formula, symmetry, theory, result
S3 Se1 Zr2, "C2/m, #12", r2SCAN + spin-orbit coupling, spin-orbit split-off energy 0.25 eV; VB spin splitting 0.00 meV; spin-splitting parameter α of the valence band 0.00 eV Å; magnitude of the conduction-band spin splitting 0.00 meV; linear spin-splitting coefficient of the conduction band 0.00 eV Å
LiAcAsH, P4/nmm, r2SCAN + spin-orbit coupling, spin-orbit split-off energy 0.38 eV; VB spin splitting 0.00 meV; spin-splitting parameter α of the valence band 0.00 eV Å; magnitude of the conduction-band spin splitting 0.00 meV; linear spin-splitting coefficient of the conduction band 0.00 eV Å
CaSc2Se4, Cmcm, r2SCAN + spin-orbit coupling, spin-orbit split-off energy 0.34 eV; VB spin splitting 0.00 meV; spin-splitting parameter α of the valence band 0.00 eV Å; magnitude of the conduction-band spin splitting 0.00 meV; linear spin-splitting coefficient of the conduction band 0.00 eV Å
Cu2WSe4, P-42m, r2SCAN + spin-orbit coupling, spin-orbit split-off energy 0.10 eV; VB spin splitting 14 meV; spin-splitting parameter α of the valence band 0.22 eV Å; magnitude of the conduction-band spin splitting 34 meV; linear spin-splitting coefficient of the conduction band 0.43 eV Å
Al2 Cd1 Se1 Te3, "P1, #1", r2SCAN + spin-orbit coupling, spin-orbit split-off energy 0.71 eV; VB spin splitting 0.00 meV; spin-splitting parameter α of the valence band 0.05 eV Å; magnitude of the conduction-band spin splitting 0.00 meV; linear spin-splitting coefficient of the conduction band 0.16 eV Å
HgCd2SeS2, Cmc21, r2SCAN + spin-orbit coupling, spin-orbit split-off energy 0.12 eV; VB spin splitting 0.00 meV; magnitude of the conduction-band spin splitting 0.00 meV
rhombohedral BaCeO3, R-3c, r2SCAN + spin-orbit coupling, spin-orbit split-off energy 0.49 eV; VB spin splitting 0.00 meV; spin-splitting parameter α of the valence band 0.00 eV Å; magnitude of the conduction-band spin splitting 0.00 meV; linear spin-splitting coefficient of the conduction band 0.00 eV Å
Cd6 O8 Pd1, "Fm3̄m, #225", r2SCAN + spin-orbit coupling, spin-orbit split-off energy 0.064 eV; VB spin splitting 0.00 meV; spin-splitting parameter α of the valence band 0.00 eV Å; magnitude of the conduction-band spin splitting 0.00 meV; linear spin-splitting coefficient of the conduction band 0.00 eV Å